Computed values

Crystal & Symmetry & Functional & Result \\
\hline
CrAlF$_{6}$ & R$\bar{3}$ & PBEsol+U & mean electron mass 5.07 electron masses \\
LaTi$_{2}$Ni & P4/mmm & vdW-DF-cx & density of states within about 0.2 eV of the Fermi level 1.383 states/eV per atom \\